Calculated properties

| Formula | Symmetry | System | Method | Remark | Surface energy [J/m^2] | lab value |
|---|---|---|---|---|---|---|
| Be2O3Zn | Cmc2_1, #36 | (310) surface plane | DFT (r2SCAN) | - | 1.4 | - |
| CrB-type BV | - | (010) surface plane | DFT-PBE | - | 3.8 | - |
| BCRhTh | P4/nmm, #129 | (210) surface plane | DFT (r2SCAN) | - | 1.9 | - |
| Au2ZrGa | Fm-3m | (331) surface | DFT (r2SCAN) | - | 1.0 | - |
| Cl16F16K7NaSc8 | Fmm2, #42 | (010) surface plane | DFT (r2SCAN) | - | 0.4 | - |
| CsRu2S2 | I4/mmm | (001) surface, another cut | DFT-PBE | - | 0.5 | - |
| delafossite CuO2Y | R-3m, #166 | (01-12) surface plane | DFT (r2SCAN) | - | 0.8 | - |
| delta-H2Y | Fm-3m, #225 | (111) surface plane | r2SCAN+rVV10 | - | 1.0 | - |
| Li4Po6Sc5Te4 | P-3m1, #164 | (0001) surface plane | r2SCAN+rVV10 | - | 0.2 | - |
| C15 LaOs2 | Fd-3m, #227 | (110) surface plane | DFT (r2SCAN) | - | 1.6 | - |
| Os2Si2Y | I4/mmm, #139 | (001) surface plane, terminated at a different atomic plane | r2SCAN+rVV10 | - | 2.0 | - |
| SiTeZr | I4/mmm, #139 | (001) surface plane | r2SCAN+rVV10 | - | 0.2 | - |
| A15 BeMo3 | - | (211) surface plane | DFT (r2SCAN) | - | 2.9 | - |
| face-centered cubic Cu | - | (311) surface plane | DFT-PBE | - | 1.6 | Cu (Fm-3m): mean surface energy 1.65 J/m² |
| BePt | Pm-3m, #221 | (210) surface plane | DFT-PBE | - | 1.7 | - |
| Au5Ba2CsSn | P3m1, #156 | (0001) surface plane, terminated at a different atomic plane | DFT-PBE | - | 0.3 | - |
| ThCr2Si2-type As2BaNi2 | - | (103) surface plane, spin-paired calculation | DFT-PBE | - | 0.5 | - |
| Hf4CP | R3m | (01-18) surface | DFT (r2SCAN) | - | 1.8 | - |
| AcCuSi | I4_1md, #109 | (112) surface plane | DFT (r2SCAN) | - | 1.0 | - |
| LiPPt3 | P-62m, #189 | (21-31) surface plane | DFT (r2SCAN) | - | 1.2 | - |
| Mo3P7 | Im-3m, #229 | (211) surface plane | DFT (r2SCAN) | - | 1.1 | - |
| AuCa2N | Cmcm, #63 | (041) surface plane | DFT-PBE | - | 0.7 | - |
| BaLi4Ni | P4/nbm, #125 | (112) surface plane, spin-paired calculation | DFT (r2SCAN) | perhaps lowered by a distortion | 0.3 | - |
| LaRhAs | P4/nmm | (001) surface | r2SCAN+rVV10 | - | 0.6 | - |
| Ca2DySi3 | Pnma | (301) surface | DFT (r2SCAN) | - | 1.1 | - |
| Pt2CuZn | P4/mmm | (111) surface | DFT (r2SCAN) | - | 1.6 | - |
| PtCu | P4/mmm | (001) surface | DFT-PBE | - | 1.8 | - |
| CsCl-type CuPd | - | (211) surface plane | DFT-PBE | - | 1.6 | - |
| Ge2InLa2 | P4/mbm, #127 | (110) surface plane | DFT-PBE | - | 0.8 | - |
| Hf2Ge3Se | Cmcm | (010) surface | r2SCAN+rVV10 | - | 0.6 | - |
| GaSeZr | P4/nmm, #129 | (001) surface plane | r2SCAN+rVV10 | - | 0.5 | - |
| O5SbTh3 | P4/nmm, #129 | (001) surface plane | r2SCAN+rVV10 | - | 0.7 | - |